First-principles data

Na2IrBr6 (P-31m) by r2SCAN+rVV10 -> magnetization M 0.1 Bohr magnetons per atom
NH4CuPO4·H2O (Pmn2_1, No. 31) by r2SCAN+rVV10 -> magnetization M 0.1 Bohr magnetons per atom